When the tetragonal polymorph of HfO2 (P42/nmc) with 6.25% of its cation sites taken by Sc and 3.12% by W (stress-free, one quasi-random Hf29Sc2WO64 cell) is calculated with r2SCAN+rVV10, the Sc effective coordination number is 6.4, the mean bond distance of Sc to its bonded neighbours is 2.156 Å, the Hf effective coordination number is 6.6, the mean bond distance of Hf to its bonded neighbours is 2.136 Å, the W effective coordination number is 4.3 and the mean bond distance of W to its bonded neighbours is 1.838 Å.

When P21/c Hf0.5Zr0.5O2 with 6.25% of the cations replaced by Sc, charge-balanced by O vacancies at 1.56% site concentration (clamped to the polar phase's (111) plane at +2% biaxial strain, in its own lowest orientation, one quasi-random Hf15Zr15Sc2O63 cell) is calculated with r2SCAN+rVV10, the Sc effective coordination number is 6.1, the mean bond distance of Sc to its bonded neighbours is 2.126 Å, the Hf effective coordination number is 6.7, the mean bond distance of Hf to its bonded neighbours is 2.123 Å, the Zr effective coordination number is 6.6 and the mean bond distance of Zr to its bonded neighbours is 2.134 Å.

When the non-polar Pbcn phase of Hf0.5Zr0.5O2 with 6.25% of the cations replaced by Sc and 1.56% of the O sites vacant for charge compensation (stress-free, one quasi-random Hf15Zr15Sc2O63 cell) is calculated with r2SCAN+rVV10, the Sc effective coordination number is 5.4, the mean bond distance of Sc to its bonded neighbours is 2.078 Å, the Hf effective coordination number is 5.7, the mean bond distance of Hf to its bonded neighbours is 2.075 Å, the Zr effective coordination number is 5.8 and the mean bond distance of Zr to its bonded neighbours is 2.095 Å.

When ZrO2 (polar orthorhombic Pca2₁) doped with Sc on 6.25% of the cation sublattice and charge-balanced by vacancies on 1.56% of O sites ((111) film at -1% biaxial strain, one quasi-random Zr30Sc2O63 cell) is calculated with r2SCAN+rVV10, the Sc effective coordination number is 6.3, the mean bond distance of Sc to its bonded neighbours is 2.133 Å, the Zr effective coordination number is 6.7, the mean bond distance of Zr to its bonded neighbours is 2.137 Å, the O effective coordination number is 3.4 and the mean bond distance of O to its bonded neighbours is 2.135 Å.

When antipolar orthorhombic (Pbca) HfO2 with Sc on 6.25% of the cation sites, compensating vacancies on 1.56% of the O sites and uncompensated vacancies on 1.56% of the O sites (stress-free, one quasi-random Hf30Sc2O62 cell) is calculated with r2SCAN+rVV10, the Sc effective coordination number is 5.9, the mean bond distance of Sc to its bonded neighbours is 2.127 Å, the Hf effective coordination number is 6.7, the mean bond distance of Hf to its bonded neighbours is 2.129 Å, the O effective coordination number is 3.4 and the mean bond distance of O to its bonded neighbours is 2.128 Å.

We ran r2SCAN+rVV10 on Pca2_1 Hf0.5Zr0.5O2:(Gd,Sc) with 3.12% Gd and 3.12% Sc on the cation sublattice and 1.56% charge-compensating V_O on the O sublattice (stress-free, one quasi-random Hf15Zr15GdScO63 cell) and found that its Sc effective coordination number is 6.7, its mean bond distance of Sc to its bonded neighbours is 2.168 Å, its O effective coordination number is 3.4 and its mean bond distance of O to its bonded neighbours is 2.138 Å.

We ran r2SCAN+rVV10 on polar orthorhombic Hf0.5Zr0.5O2 doped with 6.25% Sc (cation-site basis) with both compensating (1.56%) and uncompensated (3.12%) vacancies on the O sites (stress-free, one quasi-random Hf15Zr15Sc2O61 cell) and found that its Sc effective coordination number is 6.2, its mean bond distance of Sc to its bonded neighbours is 2.134 Å, its Hf effective coordination number is 6.5, its mean bond distance of Hf to its bonded neighbours is 2.126 Å, its Zr effective coordination number is 6.4 and its mean bond distance of Zr to its bonded neighbours is 2.137 Å.

When Sc/Ta co-substituted ZrO2 (monoclinic, P21/c) with cation fractions of 12.5% and 12.5%, respectively (stress-free, one quasi-random Zr24Sc4Ta4O64 cell) is calculated with r2SCAN+rVV10, the Sc effective coordination number is 6.4, the mean bond distance of Sc to its bonded neighbours is 2.144 Å, the Zr effective coordination number is 6.7, the mean bond distance of Zr to its bonded neighbours is 2.137 Å, the Ta effective coordination number is 6.6 and the mean bond distance of Ta to its bonded neighbours is 2.042 Å.

We ran r2SCAN+rVV10 on HfO2 (polar orthorhombic Pca2₁) doped with Sc on 6.25% of the cation sublattice and charge-balanced by vacancies on 1.56% of O sites (stress-free, one quasi-random Hf30Sc2O63 cell) and found that its Sc effective coordination number is 6.2, its mean bond distance of Sc to its bonded neighbours is 2.136 Å, its Hf effective coordination number is 6.7, its mean bond distance of Hf to its bonded neighbours is 2.128 Å, its O effective coordination number is 3.4 and its mean bond distance of O to its bonded neighbours is 2.128 Å.

We ran r2SCAN+rVV10 on orthorhombic antipolar ZrO2 (space group No. 61, Pbca) containing scandium on 6.25% and niobium on 6.25% of its cation sites (stress-free, one quasi-random Zr28Sc2Nb2O64 cell) and found that its Sc effective coordination number is 6.8, its mean bond distance of Sc to its bonded neighbours is 2.167 Å, its Zr effective coordination number is 6.8, its mean bond distance of Zr to its bonded neighbours is 2.147 Å, its Nb effective coordination number is 6.7 and its mean bond distance of Nb to its bonded neighbours is 2.052 Å.

When ZrO2:(Sc,Nb) in the polar Pca2₁ phase, on 3.12% and 3.12% of cation sites respectively (stress-free, one quasi-random Zr30ScNbO64 cell) is calculated with r2SCAN+rVV10, the Sc effective coordination number is 6.7, the mean bond distance of Sc to its bonded neighbours is 2.163 Å, the Zr effective coordination number is 6.7, the mean bond distance of Zr to its bonded neighbours is 2.145 Å, the Nb effective coordination number is 6.4 and the mean bond distance of Nb to its bonded neighbours is 2.042 Å.

When orthorhombic antipolar Hf0.5Zr0.5O2 (space group No. 61, Pbca) containing scandium on 12.5% and niobium on 12.5% of its cation sites (stress-free, one quasi-random Hf12Zr12Sc4Nb4O64 cell) is calculated with r2SCAN+rVV10, the Sc effective coordination number is 6.7, the mean bond distance of Sc to its bonded neighbours is 2.159 Å, the Hf effective coordination number is 6.8, the mean bond distance of Hf to its bonded neighbours is 2.132 Å, the Zr effective coordination number is 6.8 and the mean bond distance of Zr to its bonded neighbours is 2.142 Å.

We ran r2SCAN+rVV10 on orthorhombic antipolar HfO2 (space group No. 61, Pbca) containing scandium on 6.25% and niobium on 6.25% of its cation sites (stress-free, one quasi-random Hf28Sc2Nb2O64 cell) and found that its Sc effective coordination number is 6.8, its mean bond distance of Sc to its bonded neighbours is 2.161 Å, its Hf effective coordination number is 6.8, its mean bond distance of Hf to its bonded neighbours is 2.131 Å, its Nb effective coordination number is 6.7 and its mean bond distance of Nb to its bonded neighbours is 2.051 Å.

When zinc blende Al0.67Sc0.33N with O on 12.5% of the anion sites and compensating vacancies on 4.17% of the cation sites (stress-free, one quasi-random Al30Sc16N42O6 cell) is calculated with r2SCAN+rVV10, the Sc effective coordination number is 4.1, the mean bond distance of Sc to its bonded neighbours is 2.077 Å, the Al effective coordination number is 4.0, the mean bond distance of Al to its bonded neighbours is 1.894 Å, the N effective coordination number is 3.7 and the mean bond distance of N to its bonded neighbours is 1.942 Å.

We ran r2SCAN+rVV10 on monoclinic (P21/c) ZrO2 where Sc occupies 3.12% of the cation sites and F occupies 1.56% of the anion sites (stress-free, one quasi-random Zr31ScO63F cell) and found that its Sc effective coordination number is 6.8, its mean bond distance of Sc to its bonded neighbours is 2.148 Å, its Zr effective coordination number is 6.7, its mean bond distance of Zr to its bonded neighbours is 2.141 Å, its O effective coordination number is 3.4 and its mean bond distance of O to its bonded neighbours is 2.142 Å.